formula; space group; system; theory; remark; result
monoclinic gallium oxide; -; hafnium substitutional on gallium adjacent to a magnesium substitutional on gallium; HSE06; -; "net spin magnetic moment m_s at defect charge +1 1 μB; net spin magnetic moment m_s at defect charge 0 0 μB"
cubic Ag3S4Ta; P-43m; sulfur vacancy, Δμ at the growth limit of lowest defect ΔH_f; r2SCAN+rVV10 with HSE06 band edges; -; formation energy with the Fermi level at midgap 2.11 eV
orthorhombic ILaO9V2; Pbcm; vanadium-on-lanthanum antisite; HSE06; -; "ε(0/1-) − E_v 2.63 eV; E_c − ε(0/1-) 1.32 eV"
monoclinic Rb2WO4 (rubidium tungstate); C2/m; tantalum substitutional on tungsten; r2SCAN with HSE06 band edges; further charges may be stable; "ε(0/1-) − E_v 2.53 eV; E_c − ε(0/1-) 3.65 eV"
Cd4ZnS5; R3m; S on Cd's site, site 3a at 0 0 0.2; r2SCAN with HSE06 band edges; -; FWHM at 300 K of the luminescence from electron capture by a centre of charge +1 0.42 eV
monoclinic InGaZnO4 (IGZO); P2/m; nitrogen substitutional on oxygen adjacent to a tin substitutional on indium, modeled as an ordered alloy; PBE0; "N_O–Sn_In(+5) may not be converged; N_O(+4) may not be converged"; complex binding energy for (N(O)-Sn(In))[5+] from N(O)[4+] + Sn(In)[1+] (positive means attraction) -1.28 eV
τ-Al3B6Co20(100) surface; -; B termination above 2 Al; r2SCAN; -; WF 4.6 eV
orthorhombic As2O6S; P21212; arsenic self-interstitial; HSE06; further charges may be stable; "ε(3+/2+) − E_v 1.34 eV; E_c − ε(3+/2+) 4.45 eV; ε(2+/1+) − E_v 1.45 eV; E_c − ε(2+/1+) 4.35 eV; ε(1+/0) − E_v 2.89 eV; E_c − ε(1+/0) 2.90 eV"
cubic GaSi64(111) surface; P-43m; Ga termination above 16 Si; r2SCAN; -; WF 4.7 eV
CNb2P MAX phase(10-11) surface; -; Nb termination above C; r2SCAN; -; WF 3.4 eV
orthorhombic ordered Mg0.5Zn0.5O(100) surface; Pmc21; ZnO termination above MgO and, on the other side, MgO termination above ZnO; r2SCAN; -; "surface energy averaged over both terminations 1.38 J/m2; filled surface-state level above E_v 0.34 eV; half the trace of the mean surface stress tensor (tensile positive) -0.5 N/m"
orthorhombic Mg2Se4Sn(010) surface; Pnma; half a plane of MgSe2 termination above MgSnSe2; r2SCAN+rVV10; -; surface energy per unit area 0.7 J/m2
monoclinic BiKP2S6(100) surface; P21; S termination above S, from the bulk band edges; r2SCAN; -; ionization potential 6.3 eV
rhombohedral Cu2SiSr(10-11) surface; R-3m; Sr termination above Cu and, on the other side, Cu termination above Si; r2SCAN; -; "surface energy averaged over both terminations 1.28 J/m2; half the trace of the mean surface stress tensor (tensile positive) 0.3 N/m"
low-temperature 4H-strontium manganite(001) surface; -; SrO termination above O and Mn, from the bulk band edges; r2SCAN+U; -; electron affinity χ 2.2 eV
4H-silicon carbide; -; phosphorus substitutional on carbon adjacent to a fluorine interstitial defect; r2SCAN; P_C–F_i(+2) is lower with its parts further apart; ε(2+/0) − E_v 0.12 eV
Ca(N3)2; Fddd; C on N's site, site 16g at 0.12 0.12 0.5; r2SCAN with HSE06 band edges; further charges may be stable; FWHM at 300 K of the luminescence from electron capture by a centre of charge 0 0.58 eV
tetragonal FeO6SbSr2(001) surface; I4/m; Sr2O2 termination above FeSbO4, from the bulk band edges; HSE06; -; ionization potential 4.4 eV
tetragonal F2Fe2OSe2Sr2(101) surface; I4/mmm; FeO termination above Sr, from the bulk band edges; HSE06; -; electron affinity χ 1.2 eV
B-tantalum pentoxide; -; scandium substitutional on tantalum; r2SCAN with HSE06 band edges; further charges may be stable; "ε(0/1-) − E_v 0.93 eV; E_c − ε(0/1-) 3.76 eV; ε(1-/2-) − E_v 1.15 eV; E_c − ε(1-/2-) 3.54 eV"
orthorhombic KNb3O8 (potassium triniobate); Cmcm; -; r2SCAN with HSE06 band edges; -; p-type doping limit above the VBM 1.84 eV
monoclinic BrRe3S4(011) surface; P21/c; Br termination above S; r2SCAN; -; "filled surface-state level above E_v 0.38 eV; energy of the lowest unoccupied surface state below the CBM 0.71 eV; directionally averaged tensile surface stress 0.0 N/m"
baddeleyite-type hafnium oxide; -; lanthanum substitutional on hafnium adjacent to a lanthanum substitutional on hafnium; HSE06; the host may rearrange around La_Hf–La_Hf(0); complex binding energy for neutral pair from neutral constituents (positive means attraction) 0.83 eV
alpha-quartz germanium dioxide; P3121; phosphorus substitutional on germanium adjacent to the oxygen vacancy; HSE06; -; complex binding energy for E_F at midgap (positive means attraction) -1.04 eV
TcSbO2F8; P21/c; (010) surface, ending in half a plane of O2F2 over Tc, 2 F, F, 2 F, SbOF2, SbOF2, 2 F, F, 2 F, Tc, O2F2 and Tc, from the bulk band edges; r2SCAN+rVV10; -; electron affinity χ 5.9 eV
monoclinic ordered SiSe0.5S1.5; Cm; sulfur vacancy, Wyckoff site 2a, x = 0.89, y = 0, z = 0.1; r2SCAN+rVV10 with HSE06 band edges; -; "N_unpaired (q = 0) 0.00; N_unpaired (q = -1) 1"
zincblende beryllium selenide(211) surface; F-43m; half a plane of BeSe termination above BeSe, from the bulk band edges; HSE06; -; electron affinity χ 2.7 eV
monoclinic zirconia; -; chlorine substitutional on oxygen adjacent to an oxygen self-interstitial; HSE06; -; "metastable ε(2+/1+) − E_v 0.63 eV; metastable E_c − ε(2+/1+) 4.57 eV"
monoclinic ordered AgTe0.5S1.5; Cc; neutral tellurium vacancy, Te-rich; r2SCAN; ends as S on Te's site beside a vacancy of S; energy of formation 1.0 eV
α-BaO8P2Zr(101) surface; -; O termination above O and 2 O, from the bulk band edges; r2SCAN; -; ionization potential 7.8 eV
ZnSn(Sb1−xAsx)2 (x = 0.25); I-42d; random alloy; HSE06; -; gap from the valence-band maximum to the conduction-band edge at zone-boundary k = (0.5, 0.5, 0) 0.83 eV
paracostibite (cobalt antimony sulfide); -; arsenic substitutional on sulfur; r2SCAN with HSE06 band edges; -; "ε(0/1-) − E_v 0.01 eV; E_c − ε(0/1-) 0.99 eV"